Calculated properties

Ce2N2Te (I4/mmm, #139) by r2SCAN → rate of change of the band gap with pressure 22.2 meV/GPa, calculated volume deformation potential of the band gap a_V -1.71 eV, calculated dE_g^dir/d ln V -1.71 eV, bulk modulus under hydrostatic loading 76.7 GPa
LaGaTiO5 (C2/c) by r2SCAN shifted to the HSE06 gap → RI (long-wavelength limit) 2.07, optical dielectric constant 4.27, 589 nm refractive index 2.12, long-wavelength birefringence 0.053, birefringence Δn at 589 nm 0.063, ν_d 27
Cr3SiB4 (Pmmm, #47) by r2SCAN → magnetic moment 0.0 μB/atom
C26H16F8P2 (P-1, #2) by r2SCAN+rVV10 → cell volume per atom 10 A^3/atom